Task: estimate the the study of doping limits (r²SCAN, against HSE06's band edges) result for TiSn3O8 (Immm).
Answer: n-type doping limit below the conduction band minimum -0.71 eV and p-type dopability limit above the valence band edge 0.91 eV

Q: What does r²SCAN+rVV10 give for a (001)-oriented surface of Sc3AsTe (P21/m, No. 11)?
A: The work function is 2.81 eV.

Task: estimate the r2SCAN meta-GGA result for B in an interstitial position (B_i) in In2Al4O9 (P-3c1, No. 165) (remark: may include the filling of a band).
Answer: E_b of one added B atom -4.83 eV

Task: estimate the r2SCAN meta-GGA result for SrNi4As2 (P42/mnm, No. 136).
Answer: γ (most stable face and termination) 0.86 J m-2

Task: estimate the RPBE result for a (131)-oriented surface of MgPd4Cu (Cmmm, No. 65).
Answer: DFT-RPBE adsorption energy E_ads of C 2.62 eV

Task: estimate the the study of doping limits (r²SCAN, against HSE06's band edges) result for CuBe2GaTe4 (I-42m, No. 121).
Answer: n-type doping limit below the conduction band minimum 0.74 eV and p-type dopability limit above the valence band edge 0.01 eV

Task: estimate the r2SCAN meta-GGA result for CaLaN4 (C2).
Answer: K_0 84 GPa

Task: estimate the r2SCAN meta-GGA result for a (01-13)-oriented surface of NiCu8 (P-3m1, No. 164).
Answer: work function 4.87 eV

Q: What does r²SCAN+rVV10 give for a (110)-oriented surface of AcC2 (I4/mmm, No. 139)?
A: The work function is 1.85 eV.

Q: What does a hydrogen-like model (on r²SCAN's band mass) give for interstitial Li in Zn2SiO4 (Pbca) (remark: a hydrogen-like estimate)?
A: The E_C − E_D is 0.08 eV and the depth of the deepest CTL from the closest band edge is 0.08 eV.

Task: estimate the r2SCAN meta-GGA result for chalcopyrite BeSnP2.
Answer: volumetric mass density 3.96 g/cm3, energy relative to competing phases 5 meV per atom and E_coh per atom 3.75 eV atom⁻¹

Q: What does r2SCAN meta-GGA give for a (001)-oriented surface of KSbTeO6 (Imma, No. 74)?
A: The surface energy per unit area is 1.19 J m-2.

Task: estimate the r²SCANh result for Mg8Hg8Si16BiAs31 (P1, No. 1).
Answer: bandgap calculated with spin–orbit coupling (SOC) 1.35 eV, volumetric mass density 5.22 g/cm3 and energy relative to competing phases 27 meV per atom

Q: What does r²SCAN0 give for Ba3Mg8Sb(PO4)8 (P-1, No. 2)?
A: The theoretical E_g^dir is 4.90 eV, the volumetric mass density is 3.37 g/cm3 and the energy relative to competing phases is 45 meV per atom.

Task: estimate the r²SCAN+U+rVV10 result for CuMnVO4 (Cmcm, No. 63).
Answer: volumetric mass density 4.85 g/cm3 and energy relative to competing phases 19 meV per atom

Q: What does r2SCAN meta-GGA give for ZrMoSb4 (Cm, No. 8)?
A: The net magnetic moment μ is 0.00 μB/atom.